Calculated properties

Crystal & Space group & Functional & Result \\
\hline
VSb(SeO3)4 & No. 14 & HSE & calculated smallest valence-to-conduction band separation at the same k-point 3.01 eV; calculated Eg^SOC 2.86 eV \\
RaPtAsO6 & P312 & HSE & calculated smallest valence-to-conduction band separation at the same k-point 0.97 eV \\
C2H6PONSCl2 & No. 2 & HSE & calculated smallest valence-to-conduction band separation at the same k-point 5.34 eV; calculated Eg^SOC 5.15 eV \\
Rb2EuGaSi4O12 & No. 15 & r²SCAN & calculated smallest valence-to-conduction band separation at the same k-point 0.75 eV \\
Cs2LiVSe4 & Fddd & HSE & calculated smallest valence-to-conduction band separation at the same k-point 2.03 eV; calculated Eg^SOC 2.02 eV \\
NaLaSe2 & No. 166 & GW (G₀W₀@r2SCAN) & calculated smallest valence-to-conduction band separation at the same k-point 4.01 eV; quasi-particle pole strength at the valence band top 0.77; quasiparticle weight at the conduction band minimum 0.80; calculated Eg^SOC 3.28 eV; calculated min. direct gap (incl. SOC) 3.90 eV \\
ordered Sr0.25Ca0.75Se & No. 123 & r2SCAN+rVV10 & calculated smallest valence-to-conduction band separation at the same k-point 2.48 eV \\
TlAgSeCl6 & No. 149 & HSE & calculated smallest valence-to-conduction band separation at the same k-point 2.87 eV; calculated Eg^SOC 2.45 eV; calculated min. direct gap (incl. SOC) 2.72 eV \\